First-principles data

compound, space group, functional, result
MoCr2MnAl2, P4mm, r²SCAN, DOS at the Fermi level 0.46 per eV per atom
MnV5Cl12, C2/m, r2SCAN+U+rVV10, net magnetic moment μ 0.0 Bohr magnetons per atom
cubic Al12Si, Im-3, r²SCAN, plasma energy 7.82 eV; rms Fermi velocity ⟨v_F²⟩^(1/2) 10.3 ×10⁵ m/s; bulk resistivity × electron mean free path 8.86 ×10⁻¹⁶ Ω m²
orthorhombic AgLaBaTe2Se, Cmcm, r2SCAN+rVV10 shifted to the HSE06 gap, refractive index extrapolated to infinite wavelength 2.72; high-frequency dielectric constant ε_∞ 7.41; 589 nm refractive index 3.09; birefringence Δn at long wavelengths 0.048; Δn at 589 nm 0.126; absorption threshold for vertical transitions at α = 1 μm⁻¹ 2.20 eV
tetragonal MnMg3O4, I4/mmm, r2SCAN+U, net magnetic moment μ 0.0 Bohr magnetons per atom
orthorhombic GaLa3CaSi3, Pmm2, r²SCAN, net magnetic moment μ 0.0 Bohr magnetons per atom
orthorhombic Ga3ZnZr2, Fmmm, r²SCAN, dip position in the reflection spectrum 450 nm; reflectance at the dip minimum 46 %
monoclinic TlNa4F5, C2/m, r2SCAN shifted to the HSE06 gap, refractive index at 589 nm for light polarized at 21° to a 1.58; principal refractive index at 589 nm (axis inclined 49° to c) 1.59; index of refraction for b-polarized light (589 nm) 1.76
monoclinic C4H4BaO6, P21/c, r2SCAN+rVV10 shifted to the HSE06 gap, refractive index extrapolated to infinite wavelength 1.67; high-frequency dielectric constant ε_∞ 2.78; 589 nm refractive index 1.68; birefringence Δn at long wavelengths 0.060; Δn at 589 nm 0.063; Abbe number 62
triclinic WMn2Se4, P1, r²SCAN, second-order elastic constant C11 89.8 GPa; second-order elastic constant C12 13.7 GPa; second-order elastic constant C13 4.6 GPa; second-order elastic constant C22 83.5 GPa; second-order elastic constant C23 8.3 GPa; second-order elastic constant C33 82.4 GPa
rhombohedral Mn7W6, R-3m, r²SCAN, average net Bader charge per W atom 0.02 e; average net Bader charge per Mn atom -0.01 e
monoclinic Na7Y2P7O24, P2/c, r2SCAN shifted to the HSE06 gap, refractive index at 589 nm for light polarized at 14° to a 1.56; index of refraction for b-polarized light (589 nm) 1.57; principal refractive index at 589 nm (axis inclined 22° to c) 1.58